Computed values

low quartz (SiO2), Mg–Mg complex (Mg_{Si}–Mg_{Si}), charge -1, spin 1/2, about C1 symmetry, nucleus: Mg with 4 O at 1.83 to 2.25 Å, part of the defect, 2.25 Å from the atom with the most spin / DD-PBE0 on HSE06 geometries (remark: the isotropic part lacks core polarization) / isotropic ²⁵Mg hyperfine coupling a: 1.56 MHz / axial ²⁵Mg hyperfine coupling b (A∥ = a + 2b): -0.28 MHz